Simulation summary

Task: estimate the r2SCAN meta-GGA result for a (11-20)-oriented surface of AuCuSnBi [P3m1] (4.4 Å film) (remark: doubtful).
Answer: density of states within about 0.2 eV of the Fermi level 0.439 states/eV per atom

Q: What does DFT (PBE) give for a sheet of SnMoS4 [Pmmn] (1 layer)?
A: The density of states within about 0.2 eV of the Fermi level is 0.361 states/eV per atom.

Task: estimate the DFT (PBE) result for a (11-20)-oriented surface of ZrNbN₂ [P-6m2] (4.6 Å film).
Answer: density of states within about 0.2 eV of the Fermi level 0.776 states/eV per atom

Q: What does DFT (PBEsol) give for a (0001)-oriented surface of TaMo₄ [R-3m] (9.1 Å film)?
A: The density of states within about 0.2 eV of the Fermi level is 0.786 states/eV per atom.

Q: What does WC+SOC give for a (001)-oriented surface of Au [I4/mmm] (7.2 Å film) (remark: doubtful)?
A: The density of states within about 0.2 eV of the Fermi level is 0.333 states/eV per atom.

Q: What does DFT (PBEsol) give for a (11-20)-oriented surface of rhombohedral Bi [R-3m] (9.1 Å film) (remark: doubtful)?
A: The density of states within about 0.2 eV of the Fermi level is 0.261 states/eV per atom.

Task: estimate the r2SCAN meta-GGA result for the (110) surface of Al2MnCu [P4/mmm] (7.9 Å film).
Answer: density of states within about 0.2 eV of the Fermi level 0.406 states/eV per atom, spin polarisation near the Fermi level -29.65 % and largest spin moment on one atom 3.429 μB

Q: What does DFT (PBE) give for a thin (010)-oriented layer of TaW (about 12 Å thick ({110} on the underlying cubic axes))?
A: The density of states within about 0.2 eV of the Fermi level is 0.839 states/eV per atom.

Task: estimate the PW91 result for a (001)-oriented surface of InBi [P4/nmm] (19.5 Å film) (remark: doubtful).
Answer: density of states within about 0.2 eV of the Fermi level 0.286 states/eV per atom

Q: What does r²SCAN+D3(BJ) give for a thin (001)-oriented layer of AgCuSn (about 13 Å thick, with Au for the outermost Sn)?
A: The density of states within about 0.2 eV of the Fermi level is 0.378 states/eV per atom.

Q: What does DFT (PBE) give for the (001) surface of orthorhombic PtSi [Pnma] (11.8 Å film)?
A: The density of states within about 0.2 eV of the Fermi level is 0.288 states/eV per atom.

Q: What does DFT (PBEsol) give for rutile MoO₂ [P4₂/mnm] (remark: doubtful)?
A: The density of states within about 0.2 eV of the Fermi level is 0.535 states/eV per atom.